Calculated properties

gaseous Ru(cyclo[CH2CH2CHCHCH2CHCHCH])(CO)3 / ωB97M-V//ωB97X-D3(BJ) / 2S+1 (ground state) 2